How well do first-principles methods describe wolframite-type ScTaO4?

Melting point
- calculated, PET-MAD corrected by r²SCAN, by thermodynamic integration: 2002 K
- lab: 2300 °C, or 2573 K
- lab: 2340 °C, or 2613 K